With r²SCAN, we obtain for a (001)-oriented surface of high-temperature clinoenstatite (magnesium metasilicate) (9.8 Å film) an electron affinity (EA) of 2.67 eV.